According to r2SCAN, Li4HP5O15 (space group P-1) has a stiffness matrix element C$_{24}$ of 3.2 GPa, a stiffness matrix element C$_{25}$ of 6.5 GPa, a stiffness matrix element C$_{26}$ of 1.0 GPa, a stiffness matrix element C$_{34}$ of 38.8 GPa, a stiffness matrix element C$_{35}$ of 0.5 GPa and a stiffness matrix element C$_{36}$ of 9.3 GPa.
According to r2SCAN+rVV10, C$_{13}$H$_{22}$O (space group P$\bar{1}$) has an electron effective mass at 8° from the b axis of 4.4 m₀, an electron m* at 15° relative to [10$\bar{1}$] of 6.9 m₀ and an effective electron mass at 25° to the a direction of 12 m₀.
At the r2SCAN level, indium hydroxide (space group R$\bar{3}$) shows an average Bader volume per In atom of 11.8 Å^3, an average Bader volume per O atom of 15.2 Å^3 and an average Bader volume per H atom of 1.7 Å^3.
At the r2SCAN level, the Nb-Mo compound Nb$_{3}$Mo$_{13}$ (space group Pm$\bar{3}$m) shows an unscreened Drude plasma energy of 6.89 eV, a lowest plasmon energy ħω_pl of 11.16 eV, a localised surface plasmon Q factor (−ε$_{1}$/ε$_{2}$) for 633 nm light of 0.04, a solar absorptance α$_{s}$ (opaque) of 33 %, a daylight transmittance of a 10 nm film of 14 % and an average interband ε₂ between 800 and 2500 nm of 35.
According to r2SCAN shifted to the HSE06 gap, cesium zinc borate fluoride (space group R32) has a refractive index in the long-wavelength limit of 1.51, an optical dielectric constant of 2.27, a real refractive index (589 nm) of 1.52, a Δn(λ → ∞) of 0.038, an optical birefringence at 589 nm of 0.040 and an Abbe number of 66.
At the r2SCAN+U level, V$_{4}$O$_{3}$F$_{9}$ (space group C2) shows a band gap pressure coefficient of 29.6 meV/GPa, a computed band-gap deformation potential dE_g/d ln V of -0.74 eV, a computed a$_{V}$ (lowest direct gap) of -0.60 eV, a logarithmic derivative of the magnetic moment with respect to volume of 0.05 and a B of 25.1 GPa.
According to r2SCAN, Ca2RhIn3 (space group P63/mmc) has a L* of 79, a CIE a* of 2, a yellowness (b*) of 0.00 and a CIELAB chroma of 2.
According to r2SCAN+rVV10, Ca3AsBr3 (space group Pm-3m, cubic) has a band gap pressure coefficient of -51.8 meV/GPa, a computed band-gap deformation potential dE_g/d ln V of 2.06 eV, a computed a$_{V}$ (lowest direct gap) of 2.06 eV and a B of 39.7 GPa.